{"formula": "monoclinic ordered Hf₀.₂₅Ti₀.₇₅N", "sg": "C2/m", "case": "Zr_Ti (site 2 of 3), 1 out of 18", "xc": "r2SCAN+D3(BJ)-ATM", "density of states within about 0.4 eV of the Fermi level [states/eV per atom]": 0.400}
{"formula": "Ti₂GaC MAX phase", "sg": "P6₃/mmc", "case": "Pt_Ti, 1 out of 16", "xc": "DFT-PBEsol", "substitution energy [eV]": 2.12}
{"formula": "tetragonal TiPt₂Cu (110)", "sg": "P4/mmm", "case": "6.8 Å thin film", "xc": "EAM (force field)", "surface energy [J/m²]": 1.94}
{"formula": "rhombohedral ordered AlP₀.₅As₀.₅", "sg": "R-3m", "xc": "PBEsol+D3(BJ)", "density of states within about 0.4 eV of the Fermi level [states/eV per atom]": 0.333}
{"formula": "cubic Ca₆ZrSe₈", "sg": "Fm-3m", "case": "neutral V_Se (5-fold site), 30-atom supercell", "xc": "DFT-HSE06", "remark": "doubtful: the moment doesn't fit the electron count, so bands are partly filled on this k-mesh", "calculated widest gap near the Fermi level [eV]": 1.681, "calculated gap between filled and empty levels [eV]": 0.000, "net spin moment of the cell [μB]": 1.5, "largest spin moment on one atom [μB]": 0.215}
{"formula": "plutonium(III) chloride", "case": "S_Cl (2-fold site) in a sheet, 1 out of 24", "xc": "DFT-PBEsol", "net spin moment of the cell [μB]": 39, "largest spin moment on one atom [μB]": 4.622}
{"formula": "cubic barium metastannate", "xc": "DFT-r2SCAN", "lattice constant a [Å]": 4.131, "expt.": "a = 4.115 Å (cubic perovskite)"}
{"formula": "tetragonal Cs₂PtH₄", "sg": "P4₂/mnm", "case": "Cu_Pt, 1 out of 4", "xc": "DFT-PBEsol", "substitution energy [eV]": 2.71}